Computed values

An O atom (bonded to 4 In; 3.95 Å from the defect) at interstitial H (charge -1; as a hydroxyl; nearest metals Ga at 2.5 Å, In at 2.6 Å, In at 2.6 Å, Ga at 2.6 Å and In at 3.1 Å) in a-InGaZnO (In:Ga:Zn = 3:1:1) was studied in LAK on r²SCAN geometries (remark: such values missed their lab check; a learned potential made the glass; metals trap two of the electrons, and in HSE06 such forms are almost never as stable as charge +1), where its ¹⁷O quadrupolar coupling constant C_Q equals 2.57 MHz.